First-principles data

We ran DD-RSH-CAM on Bi_P in cubic InAl3P4 (P-43m) (an ordered alloy) and found that its distance from the Bi atom to its nearest neighbour, Al (charge +1) is 2.67 Å, its displacement of the Bi atom from the lattice site (charge +1) is 0.08 Å, its distance from the Bi atom to its nearest neighbour, Al (charge 0) is 2.63 Å and its displacement of the Bi atom from the lattice site (charge 0) is 0.02 Å.